LDA predicts that a (001) MgO/ZnO superlattice in the rock-salt structure (1 and 1 cation planes in turn, stress-free, space group P4/mmm, pseudocubic axes a ≤ b) (remark: not checked against measurements) has a lattice constant a of 4.194 Å, a lattice constant b of 4.194 Å, a lattice constant c of 4.186 Å and a volume per formula unit of 18.41 Å³. PBEsol predicts that Sr and Si co-doped wurtzite GaN (25% and 25% of cation sites, respectively) (stress-free, one quasi-random Ga24Sr12Si12N48 cell) (remark: not checked against measurements) has a lattice constant a of 3.343 Å and a lattice constant c of 5.266 Å. HSE06 predicts that Pca2₁ ZrO2 with 3.12% Al on cation sites and 1.56% Cl on anion sites (stress-free, one quasi-random Zr31AlO63Cl cell) (remark: not checked against measurements) has a lattice constant a of 5.299 Å, a lattice constant b of 5.058 Å and a lattice constant c of 5.091 Å. r²SCAN predicts that VC (Fm-3m) has a lattice constant a of 4.145 Å. Experimentally, VC (Fm-3m) has a = 4.15 Å (NaCl type). LDA predicts that rock salt Al0.75Sc0.25N with Zn on 8.33% of the cation sites and Zr on 8.33% of the cation sites (stress-free, one quasi-random Al28Sc12Zr4Zn4N48 cell) (remark: not checked against measurements) has a lattice constant a of 4.213 Å. r²SCAN gives terbium-doped ZrO2 in the polar Pca2_1 phase, Tb on 18.8% of cation sites with compensating V_O on 4.69% of O sites (stress-free, one quasi-random Zr26Tb6O61 cell) (remark: not checked against measurements; the polar phase is strongly distorted; a more distorted form of the stress-free polar phase is lower) a lattice constant a of 5.268 Å, a lattice constant b of 5.149 Å and a lattice constant c of 5.184 Å. r²SCAN+rVV10 gives (Mg, Hf) co-doped layered hexagonal GaN with 8.33% Mg and 8.33% Hf on the cation sites, layers held flat (clamped to the wurtzite phase's (0001) plane at 0% biaxial strain, one quasi-random Ga40Mg4Hf4N48 cell) (remark: not checked against measurements) a lattice constant a of 3.229 Å and a lattice constant c of 4.956 Å. LDA predicts that cubic zinc-blende Al0.75Sc0.25N with 2.08% of the cations substituted by Mg and 2.08% by Hf (stress-free, one quasi-random Al34Sc12HfMgN48 cell) (remark: not checked against measurements) has a lattice constant a of 4.475 Å.